Computed values

NaAl3P2Se2 (P-4m2) / r2SCANh / atomic volume: 23.4 Å^3/atom
sodium titanium oxide NaTi2O4 (P1), gap: HSE06, wavelength: 589, thickness: 500 / r2SCAN+U with independent particles and HSE06's gap, at long wavelengths / static refractive index in the independent-particle approximation: 2.18 / independent-particle birefringence Δn in the long-wavelength limit: 0.569
rubidium lithium scandium fluoride Rb2LiScF6 (Fm-3m) / DFT-PBE / density ρ: 3.68 g/cc / formation energy with respect to competing phases: 3 meV atom⁻¹ / E_coh per atom: 4.74 eV atom⁻¹
népouite (Ni3Si2O5(OH)4) (P31m) / r2SCAN+U / atomic volume: 9.8 Å^3/atom
Fe3O3(BO3) (P6_3/m) / hybrid DFT (HSE06) / maximum local moment m_max: 3.86 μB / saturation magnetization: 0.00 T / energy advantage of parallel spin alignment over the best alternative arrangement: -208 meV per magnetic atom
AlCrO3(AsO4) (P1), element: Li / r2SCAN+U / mean potential for lithium intercalation: 4.06 V / interstitial lithium storage capacity: 98 mAh/g
Ti2SnB (R-3m) / DFT (r2SCAN) / total magnetic moment per atom: 0.00 μB per atom
TiFeOsSi (F-43m) / DFT (r2SCAN) / atomic volume: 12.5 Å^3/atom
ordered Sr0.5Ca0.5HfO3 (R3) / PBE0 / theoretical minimum vertical gap between the valence and conduction bands: 6.89 eV / density ρ: 7.20 g/cc / formation energy with respect to competing phases: 19 meV atom⁻¹
molybdenum technetium nitride Mo2Tc3N3 (P-6m2) / DFT (r2SCAN) / density ρ: 9.95 g/cc / E_coh per atom: 5.87 eV atom⁻¹ / electronic density of states at the Fermi level N(E_F): 0.52 per eV per atom
Zr-V-Pb compound Zr6VPb (Pm-3) / DFT-PBE / density ρ: 7.57 g/cc / formation energy with respect to competing phases: 93 meV atom⁻¹ / E_coh per atom: 5.68 eV atom⁻¹ / electronic density of states at the Fermi level N(E_F): 1.45 per eV per atom
NaMn2AsS (P4mm), element: Mn / r2SCAN+U+V / mean Hubbard parameter U from r2SCAN linear-response calculations: 4.99 eV / mean extended Hubbard parameter V for metal–ligand pairs (r2SCAN, linear response): 0.13 eV